First-principles data

| Formula | Space group | Functional | Result |
|---|---|---|---|
| rhombohedral AuPdRh2Ba6 | #146 | r2SCAN meta-GGA | quadrupole coupling size (Au) 159 MHz; highest NQR line (Au) 79.3 MHz |
| monoclinic Zn11AuLa | #12 | r2SCAN meta-GGA | quadrupole coupling size (Au) 57.1 MHz; highest NQR line (Au) 32.9 MHz |
| hexagonal Al3AuIr2Hf3 | #189 | r2SCAN meta-GGA | quadrupole coupling size (Ir) 874 MHz; highest NQR line (Ir) 437 MHz; field gradient Vzz (Au) 28.6 ×10²¹ V/m²; field gradient's asymmetry (Au) 0.00; quadrupole coupling size (Au) 378 MHz; highest NQR line (Au) 189 MHz |
| tetragonal Ga12IrLa2 | #125 | r2SCAN meta-GGA | quadrupole coupling size (Ir) 42.2 MHz; highest NQR line (Ir) 21.1 MHz |